Calculated properties

With r2SCAN+rVV10, we obtain for the band of the Si-O stretch of OH bonded to Si (mixed with the motion of the slab's own bonds; bend of OH bonded to Si; the higher in wavenumber of 2 such; 2 modes per cell) at the reacting site before the step O-MoCl4* + BEt3 → O-MoEtCl3* + BEt2Cl (earlier: MoCl5 binds at O-H and loses Cl as HCl) on α-cristobalite SiO2(101) with 4.9 single silanols per nm² (1.6 nm² cell) (remark: such values missed their lab check in r2SCAN+rVV10) a harmonic wavenumber of the band's lowest mode of 963 cm-1 and a harmonic wavenumber of the band's highest mode of 969 cm-1.